When the reaction O-Sn(NMe2)3* + OH → O-Sn(NMe2)2(NMeCH2)* + H2O (hydrogen abstraction by a radical; following O-H* + Sn(NMe2)4 → O-Sn(NMe2)3* + HNMe2; the grafted Sn is bonded to one O of the surface) on low-cristobalite SiO2(101) with 4.9 single silanol groups per square nanometre (1.63 nm² supercell) is calculated with r²SCAN+rVV10 (remark: not checked against measurements; depends on whether the radical takes a hydrogen bond), the transition-state energy relative to the separated reactants is -1.54 eV and the reverse activation barrier measured from the adsorbed final state is 0.29 eV. When the reaction N-H* + Hf(OtBu)4 → N-Hf(OtBu)3* + tBuOH (Hf(OtBu)4 = tetrakis(tert-butoxo)hafnium) at a full inhibitor layer of acetylacetone (enol) (bound by Hacac + NH2* → C5H7O2* + NH3; 3.4 per nm²), less one molecule per cell, on amorphous Si3N4 with 4.3×10¹⁴ cm⁻² NH2 and 4.3×10¹⁴ cm⁻² NH (surface cell area 1.16 nm²) is calculated with HSE06-D3(BJ)//r²SCAN+rVV10 (remark: not checked against measurements; a higher saddle may lie on the way; its edge-sharing tetrahedra may be unusually reactive; one patch of a glass that a learned potential made; the slab has a lower form), the transition-state energy relative to the separated reactants is 2.92 eV and the TS energy on the inhibited surface relative to that on the uninhibited surface, each at its best site is 3.94 eV. We ran rev-vdW-DF2//r²SCAN+rVV10 on the reaction [C5H7O2]* + MoCp2H2 → H* + [C5H7O2]MoH(C5H5)2* (MoCp2H2 = bis(cyclopentadienyl)dihydridomolybdenum) at a full inhibitor layer of acetylacetone (enol) (bound by Hacac → C5H7O2* + ½ H2; 2.7 per nm²) on bare W(110) (1.48 nm² cell) (remark: not checked against measurements; from a constrained structure, not a true saddle) and found that its transition-state energy relative to the separated reactants is 5.17 eV and its ΔE‡ (from the adsorbed state) is 5.65 eV. When the reaction O-H* + MoCl5 → O-MoCl4* + HCl at a full inhibitor layer of (dimethylamino)trimethylsilane (bound by SiMe3(NMe2) + H* → SiC3H9* + C2H7N; 2.5 per nm²), less one molecule per cell, on amorphous HfO2 surface with an OH density of 6.7 nm⁻² (surface cell area 1.19 nm²) is calculated with optB88-vdW//r²SCAN+rVV10 (remark: not checked against measurements; from a constrained structure, not a true saddle; one patch of a glass that a learned potential made; the true top may be higher), the transition-state energy relative to the separated reactants is -0.25 eV, the ΔE‡ (from the adsorbed state) is 1.84 eV and the TS energy on the inhibited surface relative to that on the uninhibited surface, each at its best site is 1.63 eV. When the reaction HfCp(OMe)3 → C8H13HfO3* + H* (by C-H scission; HfCp(OMe)3 = (cyclopentadienyl)trimethoxohafnium) at a full inhibitor layer of acetylacetone (enol) (bound by Hacac → C5H7O2* + ½ H2; 2.5 per nm²) on clean (0001) facet of Ru (surface cell area 1.57 nm²) is calculated with rev-vdW-DF2//r²SCAN+rVV10 (remark: not checked against measurements; the inhibitors move aside, over an unknown barrier), the transition-state energy relative to the separated reactants is 0.48 eV, the ΔE‡ (from the adsorbed state) is 1.23 eV, the TS energy on the inhibited surface relative to that on the uninhibited surface, each at its best site is 2.31 eV and the ΔEr for forming the adsorbed products from the non-interacting reactants is 0.13 eV. We ran HSE06-D3(BJ)//r²SCAN+rVV10 on the reaction [C5H9O2]* + MoCl5 → Cl* + [C5H9O2]MoCl4* at a full inhibitor layer of pivalic acid (bound by tBuCOOH + OH* → C5H9O2* + H2O; 3.6 per nm²) on amorphous Al2O3 surface with an OH density of 7.2 nm⁻² (surface cell area 1.11 nm²) (remark: not checked against measurements; from a constrained structure, not a true saddle; its electronic state is in doubt; one patch of a glass that a learned potential made; the slab has a lower form) and found that its transition-state energy relative to the separated reactants is 3.22 eV and its ΔE‡ (from the adsorbed state) is 3.74 eV.